Computed values

Compound  Symmetry  Functional  Result
ordered Mg0.25Cd0.75O  Pmmm  r²SCAN  rms vibrational amplitude of O in the a direction at 298 K 0.086 Å; O rms displacement from equilibrium along b, ⟨u_b²⟩^(1/2), at 298 K 0.105 Å; r.m.s. amplitude of thermal vibration of O along the c-axis at T = 298 K 0.084 Å
AgAlSi3O8  P-1  r²SCAN  rms vibrational amplitude of Ag in the a direction at 298 K 0.193 Å; Ag rms displacement from equilibrium along b, ⟨u_b²⟩^(1/2), at 298 K 0.169 Å; r.m.s. amplitude of thermal vibration of Ag along the c-axis at T = 298 K 0.203 Å; rms vibrational amplitude of Al in the a direction at 298 K 0.078 Å; Al rms displacement from equilibrium along b, ⟨u_b²⟩^(1/2), at 298 K 0.091 Å; r.m.s. amplitude of thermal vibration of Al along the c-axis at T = 298 K 0.079 Å
Ba3Zr2TiO9  P-3m1  r²SCAN  r.m.s. amplitude of thermal vibration of Ba along the c-axis at T = 298 K 0.079 Å; u_rms of Ba perpendicular to c at 298 K 0.078 Å; r.m.s. amplitude of thermal vibration of Zr along the c-axis at T = 298 K 0.055 Å; u_rms of Zr perpendicular to c at 298 K 0.056 Å; r.m.s. amplitude of thermal vibration of Ti along the c-axis at T = 298 K 0.065 Å; u_rms of Ti perpendicular to c at 298 K 0.064 Å
Y3MnO6  Cmc2_1  r2SCAN+U  rms vibrational amplitude of Y in the a direction at 298 K 0.071 Å; Y rms displacement from equilibrium along b, ⟨u_b²⟩^(1/2), at 298 K 0.066 Å; r.m.s. amplitude of thermal vibration of Y along the c-axis at T = 298 K 0.066 Å; rms vibrational amplitude of Mn in the a direction at 298 K 0.092 Å; Mn rms displacement from equilibrium along b, ⟨u_b²⟩^(1/2), at 298 K 0.065 Å; r.m.s. amplitude of thermal vibration of Mn along the c-axis at T = 298 K 0.058 Å
triclinic RuP4  -  r²SCAN  rms vibrational amplitude of Ru in the a direction at 298 K 0.050 Å; Ru rms displacement from equilibrium along b, ⟨u_b²⟩^(1/2), at 298 K 0.050 Å; r.m.s. amplitude of thermal vibration of Ru along the c-axis at T = 298 K 0.051 Å; rms vibrational amplitude of P in the a direction at 298 K 0.060 Å; P rms displacement from equilibrium along b, ⟨u_b²⟩^(1/2), at 298 K 0.060 Å; r.m.s. amplitude of thermal vibration of P along the c-axis at T = 298 K 0.060 Å
CaFeF4  C2/c  r2SCAN+U  rms vibrational amplitude of F in the a direction at 298 K 0.105 Å; F rms displacement from equilibrium along b, ⟨u_b²⟩^(1/2), at 298 K 0.109 Å; r.m.s. amplitude of thermal vibration of F along the c-axis at T = 298 K 0.111 Å
Fe2(C2O4)(HPO4)2·2H2O  P-1  r2SCAN+U+rVV10  rms vibrational amplitude of C in the a direction at 298 K 0.094 Å; C rms displacement from equilibrium along b, ⟨u_b²⟩^(1/2), at 298 K 0.096 Å; r.m.s. amplitude of thermal vibration of C along the c-axis at T = 298 K 0.096 Å; rms vibrational amplitude of P in the a direction at 298 K 0.096 Å; P rms displacement from equilibrium along b, ⟨u_b²⟩^(1/2), at 298 K 0.092 Å; r.m.s. amplitude of thermal vibration of P along the c-axis at T = 298 K 0.082 Å
CaZnOS  Cmc2_1  r²SCAN  rms vibrational amplitude of Ca in the a direction at 298 K 0.085 Å; Ca rms displacement from equilibrium along b, ⟨u_b²⟩^(1/2), at 298 K 0.098 Å; r.m.s. amplitude of thermal vibration of Ca along the c-axis at T = 298 K 0.090 Å; rms vibrational amplitude of Zn in the a direction at 298 K 0.096 Å; Zn rms displacement from equilibrium along b, ⟨u_b²⟩^(1/2), at 298 K 0.090 Å; r.m.s. amplitude of thermal vibration of Zn along the c-axis at T = 298 K 0.092 Å